[RPBE on rescaled rev-vdW-DF2 geometries] Pd substituting for one Si atom at a depth of 4.2 Å in Si-terminated RhSi(011) (MnP structure), axes b < a < c (remark: the same calculation in rev-vdW-DF2 missed its lab check on pure metals): substitutional formation energy E_form (Pd supplied by solid palladium, Si removed to solid silicon) = 2.94 eV